Simulation summary

1. W_4 on unpassivated Si(100) p(2×2) (buckled-dimer reconstruction), before reaction with the surface: PBEsol (remark: the same calculation in r2SCAN+rVV10 missed its lab check; an atom lies within the surface; a much lower form may have been missed; rests on an intact structure that is metastable against reacting with the surface; the flat form isn't level) energy of the heaped or upright form less the flat-lying form 1.17 eV
2. gas-phase reaction Si(CH3)3(OCH3) + Si(OH)(OSiH3)3 → Si(CH3)3(OSi(OSiH3)3) + CH3OH, second reactant: a molecular model of a lone silanol; surface modeled: silica: PBE0-D3(BJ)//ωB97X-D3(BJ) (remark: not checked against measurements) ΔH‡ (298 K, singlet path, vs. separated reactants) 84.9 kJ/mol
3. gas-phase reaction Te(iPr)2 + HF → Te(iPr)F + C3H8: transition-state theory on r2SCAN-D4//PBE0-D3(BJ) (remark: not checked against measurements; the barrier from the reactants' complex may be much higher) decadic logarithm of the rate per molecule (s⁻¹) at T = 200 °C with 100 Pa of the co-reactant -17.1, decadic logarithm of the rate per molecule (s⁻¹) at T = 300 °C with 100 Pa of the co-reactant -13.5, decadic logarithm of the rate per molecule (s⁻¹) at T = 400 °C with 100 Pa of the co-reactant -10.9
4. amorphous In-Ga-Zn oxide (In:Ga:Zn = 2:1:2), In atom (bonded to 5 O; 3.79 Å from the defect) at interstitial H (charge +1; as a hydroxyl; nearest metals Zn at 2.4 Å, In at 2.5 Å, Ga at 2.5 Å, Ga at 2.5 Å and Zn at 2.6 Å): r2SCAN (remark: not checked against measurements; a learned potential made the glass; without the cell's charged background, about 0.2 eV higher per unit of positive charge; with the core hole its sign may differ) In 1s binding energy shift without final-state effects, relative to the In average in the defect-free film -0.18 eV, initial-state ΔBE(In 1s) vs. the same atom without the defect -0.03 eV
5. gas-phase dissociative electron attachment e⁻ + ZrCl3(OEt) → ZrCl2(OEt)⁻ + Cl: ωB97M-V//ωB97X-D3(BJ) (remark: not checked against measurements) reaction threshold energy from thermochemistry at 0 K 4.04 eV
6. amorphous phase of GeO2, reaction Ge-O + HF → Ge-F + H-O of one molecule with one Ge-O bond, attack on the Ge of an GeO4 unit at one 1.76 Å bond chosen for a low saddle point, leaving O shared by 2 Ge with a bridging angle of 110°: PBE0-D3(BJ) on r2SCAN+rVV10 geometries (remark: a learned potential made the glass; the attacked bond doesn't fully break) computed HOMO–LUMO gap of the transition-state cell at Γ 5.92 eV, computed Γ-point electronic gap of the cell in the reaction's final state 5.90 eV
7. diffusion of the interstitial H in bulk CsCl-type NiAl: RPBE (remark: not checked against measurements) energy barrier for migration 0.50 eV
8. gas-phase oxidative addition MoCp(CO)(NO) + CH3OH → MoH(CH3O)Cp(CO)(NO): ωB97X-D3(BJ) (ωB97X-V for some structures) entropy of reaction at 298 K and 1 bar -172.9 J/(mol K), change in zero-point energy on reaction -2.0 kJ/mol
9. diamond-cubic Ge in Fd-3m, Ca on Ge's site, charge -2, Ca relaxed off the site, like an interstitial beside a vacancy, no free-carrier scattering, 1e20 defects/cm³: HSE06 (partly with r2SCAN force constants) + T-matrix and Boltzmann transport (remark: the same calculation in r2SCAN missed its lab check on dopants that give free carriers; from a small supercell, whose images affect the defect strongly) mean phonon-defect scattering rate τ⁻¹ at a frequency of 0.5 THz 0.23 ns⁻¹, mean phonon-defect scattering rate τ⁻¹ at a frequency of 1 THz 5.0 ns⁻¹, mean phonon-defect scattering rate τ⁻¹ at a frequency of 1.5 THz 120 ns⁻¹, mean phonon-defect scattering rate τ⁻¹ at a frequency of 2 THz 140 ns⁻¹, mean phonon-defect scattering rate τ⁻¹ at a frequency of 3 THz 100 ns⁻¹, mean phonon-defect scattering rate τ⁻¹ at a frequency of 4 THz 71 ns⁻¹
10. β-Si3N4 in P63/m, #176, Si-site Mg, μ_tot(q = -1) = 1 μB, μ_tot(q = -2) = 0 μB: DD-r2SCAN (remark: such values missed their lab check) emission linewidth at 0 K for electron capture by the -1 charge state 0.70 eV, photoluminescence linewidth at 0 K for recombination of a valence-band hole with the defect in charge state -2 0.61 eV
11. α-AlF3(01-12) at its sixfold-coordinated site, ligand transfer F* + Hacac → acac* + HF, which hands acac to a top Al atom (originally bonded to 6 F), A = 1.92 nm² per surface cell: ωB97M-V//r2SCAN+rVV10 (remark: not checked against measurements; the product has a lower form) ΔE (separated reactants → separated products) -0.77 eV, energy change on desorption of the gaseous product 1.51 eV
12. (Si2Al)≡N• dangling bond near the Si3N4/polar Al0.25Ga0.75N interfaces, 1.2 Å into the amorphous Si3N4 from interface 1, the metal face, (0001), of Al0.25Ga0.75N against Si3N4, total charge +1, reaction: N-H + H on an anion → bare N + H2: HSE06 (remark: one path at one site in one model; an end point may not be fully relaxed; the end is hardly a minimum; more than one step, with one saddle converged; a lower spin state wasn't relaxed; not checked against measurements) ETS − EFS 0.03 eV
13. InGaZnO4 (R3m) with Sn on 11.1% of the In sites (1.4×10²¹ cm⁻³), crystal with Ga and Zn in separate layers, periodic array of neutral dopants, at the undoped r2SCAN lattice, no spin-orbit coupling: TASK on r2SCAN geometries (remark: not checked against measurements) Fermi level position above the CBM (pristine host, same electron density, compensating jellium) 1.262 eV
14. Rh(C2H4)Cl2 adsorbed on Al/Rh-terminated RhAl(110): r2SCAN+rVV10//rev-vdW-DF2 (remark: the same calculation in rev-vdW-DF2 missed its lab check; some starts fell apart, so it may be short-lived) formation energy ΔEf with respect to solid rhodium and gaseous CH4, HCl and H2 -0.13 eV
15. Hf3Nb2Ga3 in P63/mcm, #193, cell and coordinates from the r²SCAN meta-GGA: r2SCAN + SOC + Boltzmann transport with a constant mean free path (remark: not checked against measurements) three-axis average of the transverse orbital MR at a field-mean free path product of 100 T nm 2.9 %, three-axis average of the transverse orbital MR at a field-mean free path product of 1000 T nm 61 %, ordinary (orbital) longitudinal magnetoresistance averaged over three axes at a field–mean-free-path product of 100 T nm 1.3 %, ordinary (orbital) longitudinal magnetoresistance averaged over three axes at a field–mean-free-path product of 1000 T nm 21 %
16. Cl-terminated monoclinic HfO2(-111) (2.3 terminal and 6.9 bridging Cl nm⁻²), bis(cyclopentadienyl)ruthenium adsorbed, 1.31 nm² periodic slab, gas held at 10 Pa: transition-state theory on optB88-vdW//r2SCAN+rVV10 (remark: not checked against measurements; includes the strain of a crowded layer) base-10 logarithm of the equilibrium fractional coverage of the intact adsorbate at 250 °C, without reactions -7.1
17. reaction HBr* → Br* + H* on Si/Ti-terminated C54-TiSi2(131) (axes a < b < c): RPBE//rev-vdW-DF2 (remark: the saddle is mainly another motion than the bond's breaking) transition-state energy relative to the gas-phase reactant 0.24 eV
18. [Co(H2O)6]²⁺ + CHO2⁻ = [Co(CHO2)(H2O)5]⁺ + H2O (aqueous), ligand, in any protonation state: formate: PBE0-D3(BJ)/SMD//B3LYP-D4 with 12 explicit outer waters (remark: the same calculation in ωB97M-V/SMD missed its lab check; the method's mean absolute error on like measurements is 2.2 log units) log₁₀ K_bind (25 °C) 3.3
19. gaseous Ga(NH3)⁺, singlet, cation of: amminegallium: ωB97X-D3(BJ) energy of zero-point vibrations 1.024 eV, lowest harmonic vibrational frequency 278 cm-1, harmonic wavenumber of the highest-frequency mode 3557 cm-1
20. an isolated pair of neutral Ga and Tl atoms, lowest electronic state found, spin-unrestricted: scalar-relativistic r2SCAN excess of α over β electrons at an interatomic distance of 0.4 Å 2, excess of α over β electrons at an interatomic distance of 0.45 Å 0.00, excess of α over β electrons at an interatomic distance of 0.5 Å 0.00, excess of α over β electrons at an interatomic distance of 0.6 Å 0.00, excess of α over β electrons at an interatomic distance of 0.7 Å 0.00, excess of α over β electrons at an interatomic distance of 0.8 Å 0.00
21. gas-phase reaction WF6 + HOSiH2OSiH2OH → W(OSiH2OSiH2OH)F5 + HF, second reactant: a molecular model of a pair of neighbouring silanols; surface modeled: silica: transition-state theory with Eckart tunneling on ωB97M-V//ωB97X-D3(BJ) (remark: not checked against measurements; a proton relay through the neighboring OH wasn't searched, and can be far lower) log10(k∞/k_coll) at 100 °C -13.1, log10(k∞/k_coll) at 200 °C -11.7, log10(k∞/k_coll) at 300 °C -10.7, log10(k∞/k_coll) at 400 °C -10.0
22. an extra Na atom in amorphous Si4O5N2, charge 0, mean over cells' lowest sites: r2SCAN (remark: a learned potential made the glass; charge or spin leaves the guest in some cells) atoms-in-molecules (AIM) charge on Na 0.91 e, N↑ − N↓ 1 Bohr magnetons
23. amorphous oxide of In and Ga in the atomic ratio 1:2, H atom (of a hydroxyl; nearest O at 0.979 and 1.76 Å; its O has In at 2.10 Å (which has 5 O), In at 2.15 Å (6 O)) at interstitial H (charge -1; as a hydroxyl; nearest metals Ga at 2.5 Å, In at 2.6 Å, Ga at 2.7 Å, In at 2.7 Å and In at 3.5 Å): HSE06 on r2SCAN geometries (remark: such values missed their lab check, which had only other elements; a learned potential made the glass; metals trap two of the electrons, and in HSE06 such forms are almost never as stable as charge +1; includes a lasting rearrangement of the glass) ²H C_Q 0.243 MHz, asymmetry parameter η of the electric field gradient tensor 0.10
24. InGaZnO4 in P2/m, Sn on In's site next to a vacancy of O, with its cations ordered, on the In site with 6 O neighbours at a mean 2.19 Å and the O site with 3 In + 1 Zn neighbours at a mean 2.12 Å, net spin 1 μB at charge +2 and 0 μB at charge +1: HSE06 (remark: one charge is never the lowest (negative U); the pair isn't bound at some charges; such values missed their lab check) E_rel (q = +2, from the q = +1 geometry) 1.04 eV, Huang–Rhys factor in charge state +2, starting from the geometry of charge state +1 45, ħω_eff, charge state q = +2, along the +2/+1 configuration coordinate 19 meV, E_rel (q = +1, from the q = +2 geometry) 0.91 eV, Huang–Rhys factor in charge state +1, starting from the geometry of charge state +2 36, ħω_eff, charge state q = +1, along the +2/+1 configuration coordinate 20 meV